C, sheet, isotropic in-plane strain of -0.8% by r2SCAN (remark: without LO-TO splitting) -> highest optical phonon frequency at Γ 1644 cm^-1